[TM] VMoSi [Ima2]: calculated energy band gap = 0.00 eV
[B3PW91] orthorhombic Cd3MgS2Se2 [No. 42]: calculated energy band gap = 2.52 eV
[M06-SX] Hg2ZnSSe2 [P3m1]: calculated energy band gap = 0.45 eV
[vdW-DF-C09] cubic MnCrNb2 [No. 225], on the lattice of Nb2CrRu: calculated energy band gap = 0.00 eV